Simulation summary

[r2SCAN+rVV10] hexagonal Co(0001)/RuP2(010) junction (remark: this method failed a lab check: work of separation): work of separation per unit area = 3.12 J/m2
[r²SCAN] NiZn–β-Ga2O3(-201) interface: interfacial energy γ = 1.60 J/m2
[r2SCAN+rVV10] bilayer with PtTe2 on top of MoSeTe: Eb = 15.48 meV Å⁻², interlayer spacing = 3.849 Å, interface dipole barrier = 0.133 eV
[r2SCAN+rVV10] Al(111)/rutile-structured SnO2(110) interface (remark: this method failed its lab check): interface separation energy = 1.86 J/m2, W_adh (upper limit 2 × metal surface energy) = 1.86 J/m2, contact angle (CA) = 36 °
[r2SCAN+rVV10 with HSE06 band edges] cubic ZnS(110) deposited on Gd3NbO7(100) (remark: 4f levels left out): valence-band edge of ZnS above that of Gd3NbO7 = 1.15 eV, conduction-band edge of ZnS above that of Gd3NbO7 = 0.29 eV
[r2SCAN+rVV10] Pnma SrZnO2(001) on C2/c BiO2(100): work of separation per unit area = 1.01 J/m2, minimum distance across the interface d_min = 2.13 Å, potential step due to the interface dipole = 1.19 eV
[r2SCAN+rVV10 with HSE06 band edges] HgIn(01-12) contact on Y2O3(110) (remark: this method failed a lab check: a barrier's change between two metals on one substrate): electron injection barrier = 1.81 eV, hole injection barrier = 3.87 eV
[HSE06] H on an interstitial site at the C54-TiSi2(010)/Si(001) interface, impurity sheet density 1.35×10¹⁴ cm⁻² (remark: the contact is strongly strained; an idealized interface; the same calculation in r2SCAN failed its lab check): segregation energy from bulk Si = -1.80 eV, dopant segregation energy, C54 TiSi2 bulk to interface = -0.37 eV, solution energy difference of the dopant, C54-TiSi2 minus Si = -1.43 eV
[r2SCAN+rVV10 with HSE06 band edges] P63/mmc Hf(10-11) on I41/amd ZrSiO4(100) (remark: this method failed a lab check: a barrier's change between two metals on one substrate): electron injection barrier = 1.24 eV, hole injection barrier = 5.25 eV
[r2SCAN+rVV10] Nb(110)/FeSe2(101) junction: minimum distance across the interface d_min = 2.48 Å, potential step due to the interface dipole = 0.04 eV
[r2SCAN with HSE06 band edges] Nb3Mg/a-Al2O3 stack (remark: a learned potential made the glass; doubtful): hole injection barrier = 4.751 eV
[r2SCAN+rVV10 with dielectric-dependent hybrid r2SCAN band edges] F-43m InP(110) on Fd-3m Ge(110), fit 3 (remark: this method missed its lab check): valence-band edge of InP above that of Ge = -0.98 eV, conduction-band edge of InP above that of Ge = -0.06 eV; vs experiment: the interface of Ge with InP: valence band offset = 0.64 eV (in size, photoemission), conduction band offset = 0.04 eV (in size, (110) face, amorphous Ge overlayer, photoemission)
[r2SCAN+rVV10] R3m BaTiO3(11-20) on R-3m RbNdO2(10-14): work of separation per unit area = 0.68 J/m2, minimum distance across the interface d_min = 2.47 Å
[dielectric-dependent PBE0] film of a-La0.6B0.4O1.5 on 1L WS2 (remark: a learned potential made the glass; this method failed its lab check): computed gate dielectric bandgap = 6.406 eV
[r2SCAN+rVV10 with HSE06 band edges] Rb2S(110) deposited on BiOF(001): valence-band edge of Rb2S above that of BiOF = 1.67 eV
[r2SCAN+rVV10 with HSE06 band edges] LaYO3(100) deposited on Cu3TaTe4(110): valence-band edge of LaYO3 above that of Cu3TaTe4 = -2.02 eV, conduction-band edge of LaYO3 above that of Cu3TaTe4 = 2.70 eV